Calculated properties

- hexagonal tungsten osmium boride WOsB4 (P-6m2), (20-21) surface plane: DFT-r2SCAN surface energy 3.0 J/m²
- monoclinic scandium rhodium vanadium oxide ScRh3V4O16 (C2/m): DFT-r2SCAN volume 12 Å³ per atom
- Si: the Si(001) surface with 1 C, 2 O and 3 H added, structure ef4863: PBEsol energy from the start -0.68 eV
- tetragonal intermetallic Pt2Pb (I4/mmm): r²SCAN+rVV10 formation energy 0.0 eV per atom
- cubic scandium cadmium oxide Sc3CdO (Pm-3m), (100) surface plane: DFT-r2SCAN surface energy 1.4 J/m²
- AcAgSi (I41md): DFT-r2SCAN formation energy -0.5 eV per atom
- orthorhombic thorium ruthenium tin germanide Th2RuSnGe2 (Imm2): r²SCAN+rVV10 volume 23 Å³ per atom
- orthorhombic barium rhodium boride Ba3Rh7B6 (F222): DFT-r2SCAN theoretical band gap 0.0 eV